Simulation summary

Within r2SCAN+rVV10, H2O on an otherwise clean Al(111) surface (molecular adsorption, coverage 0.91 nm⁻²) (remark: this method missed its lab check) is found to have an E_ads (negative for stable adsorption) of -0.42 eV.
Within RPBE, Ru/Ru(2 ML)/Rh(111) (single adatom, pseudomorphic film) (remark: not checked against measurements; the added element's arrangement is assumed) is found to have an activation energy for adatom hopping along the easiest direction of 0.561 eV.
gaseous LiMe was studied in PBE0-D3(BJ), where its dipole moment equals 5.66 D, its energy of the highest-lying occupied molecular orbital equals -5.03 eV, its calculated energy difference between the LUMO and the HOMO equals 3.95 eV, its zero-point vibrational correction equals 87.2 kJ mol⁻¹, its S°(298 K) equals 226 J/(mol K) and its harmonic wavenumber of the strongest infrared band equals 434 cm-1.
Within r2SCAN, interstitial O2 in amorphous In-Ga-O (In:Ga = 3:1) (charge 0, O2 molecule with spin multiplicity 3, neither oxygen atom bound to a metal) (remark: a learned potential made the glass) is found to have an O–O bond length of 1.213 Å, a harmonic frequency of the defect's highest localized mode with the host clamped of 1534 cm-1 and an average Bader charge of those O atoms of -0.07 e.
Within rev-vdW-DF2//r2SCAN+rVV10, the etch step *WF + *F → WF2(g) (the W is an adatom, and takes F from the terrace) on W(110) with 3.5×10¹⁴ cm⁻² F adsorbed on the terrace (1.13 nm² supercell) (remark: not checked against measurements; its electronic state is in doubt) is found to have a largest cumulative energy rise from any state to a later one on the reaction and desorption pathway of 6.28 eV.
a free pair of neutral cobalt and mercury atoms (lowest potential curve found, separated-atom asymptote set to zero) was studied in scalar-relativistic PBE0 (remark: not checked against measurements), where its two-body interaction energy at 0.35 Å separation equals 7676.8 eV, its two-body interaction energy at 0.4 Å separation equals 5219.6 eV, its two-body interaction energy at 0.45 Å separation equals 3677.3 eV, its two-body interaction energy at 0.5 Å separation equals 2655.4 eV, its two-body interaction energy at 0.6 Å separation equals 1417.4 eV and its two-body interaction energy at 0.7 Å separation equals 780.4 eV.
(0001)-oriented α-quartz SiO2 taken from a bare surface of siloxane bridges to a loading of 7.0 adsorbed HF per nm² (1.44 nm² supercell) was studied in RPBE//r2SCAN+rVV10 (remark: a rebuilt layer, which a real surface needn't reach), where its E_vac(modified) − E_vac(unmodified), each relative to the potential deep in the slab equals -0.33 eV.
Within PBE0-D3(BJ)//ωB97X-D3(BJ), Cl atom loss from gaseous TiCl(OH)3 to form Ti(OH)3 (remark: not checked against measurements) is found to have a dissociation energy at 0 K of 4.19 eV.
Within ωB97X-D3(BJ), gaseous ZrF4(PH3) (name: tetrafluoro(phosphine)zirconium) is found to have a zero-point vibrational energy of 0.955 eV.
The etch step (*Ge)2(*GeBr)GeBr → the surface without it + GeBr2(g) (GeBr2 leaving, with its neighbour's Br; once the site has reacted with 1 Br2) on bare Ge(100), with buckled dimers (p(2×2)) (1.28 nm² cell) was studied in rev-vdW-DF2//r2SCAN+rVV10 (remark: r2SCAN+rVV10 missed its lab check on barriers; a lower path may exist; for the first to leave a perfect terrace; the products lie above the transition state; the saddle covers only part of the step), where its Ea equals 1.30 eV and its largest cumulative energy rise from any state to a later one on the reaction and desorption pathway equals 3.08 eV.
Within rev-vdW-DF2, a bilayer of α-In2Se3-type Ga2Se3 (fourfold side down) sliding from AbBcA BcCaB to AbBcA CaAbC stacking (stacking written from the bottom layer up, anion sites capitalized) (remark: not checked against measurements; rough, as the gap is nearly or fully closed; sensitive to the choice of valence shells) is found to have an interlayer binding energy (in AbBcA BcCaB stacking) of 17.19 meV/Å² and a peak interlayer shear stress (out of AbBcA BcCaB stacking) of 365 MPa.
Within transition-state theory on optB88-vdW//r2SCAN+rVV10, Hf(NO3)4 adsorbed on a full inhibitor layer of acetylacetone (enol) (bound by Hacac + NH2* → C5H7O2* + NH3; 3.4 per nm²) on amorphous Si3N4, surface groups: 4.3 NH2/nm² + 4.3 NH/nm² (surface cell area 1.16 nm², p = 10 Pa) (remark: not checked against measurements; one patch of a glass that a learned potential made; the slab has a lower form; with estimated vibrations) is found to have a log10 θeq of the intact molecule at 250 °C, neglecting reactions of -1.0.
Within r2SCAN, gallium mononitride (GaN) (space group No. 186) (wurtzite phase, under negative hydrostatic pressure) is found to have a min. phonon freq. (12% avg. linear strain, small-supercell q-points, excl. Γ acoustic modes, imaginary if < 0) of 2.67 THz.
an extra Al atom in amorphous Si4O5N2 (Fermi level at mid-gap) was studied in r2SCAN (remark: not checked against measurements; a learned potential made the glass), where its energetically favored charge state equals 1 e.
gaseous CuCl2 was studied in PBE0-D3(BJ), where its Cu-Cl bond length (central atom to ligand) equals 2.043 Å, its intrinsic atomic orbital (IAO) charge of the central Cu atom equals 1.02 e and its Bader partial charge on the Cu centre equals 0.93 e.
the reaction Ti(N(CH3)2)2Cl2* + AlCl3* → Ti(N(CH3)2)2Cl* + AlCl4* on Al-terminated Al3Ti(110) was studied in RPBE//rev-vdW-DF2 (remark: further bonds break past the saddle), where its reaction barrier referenced to the separately adsorbed reactants equals 0.80 eV.